r2SCAN+D3(BJ) predicts that C4H8N2O4 (No. 12) (+1.2% shear strain between [100] and [010]) (remark: doubtful) has an electron effective mass m* of 1.80 m_0. mBJ predicts that pyrite-type SiN2 (-1.2% biaxial strain in the (001) plane) has an electron effective mass m* of 0.64 m_0. rVV10 predicts that C9H8BrNO2 (No. 2) (at 6 GPa) (remark: doubtful) has an electron effective mass m* of 3.46 m_0. HSE predicts that anatase TiO2 (I41/amd) (+1.12% shear strain between [001] and [100]) has an electron effective mass m* of 0.61 m_0. Experimentally, unstrained TiO2 (anatase, I41/amd) has an electron mass of 1 m_e (approximate).